{"formula": "monoclinic MnFe3Co", "sg": "Cm, no. 8", "case": "(010) surface plane, 7.9 Å film", "xc": "GGA-PBEsol", "workfunction [eV]": 4.95}
{"formula": "hexagonal ordered InP0.5As0.5", "sg": "P-6m2, no. 187", "case": "(11-20) surface plane, 3.9 Å film", "xc": "MS-B86bl", "workfunction [eV]": 5.35}